First-principles data

At the r2SCAN+U level, Tl3FeF6 [Fm-3m] shows a calculated density of 7.01 g/cm3 and an energy above the convex hull of competing phases of 33 meV per atom.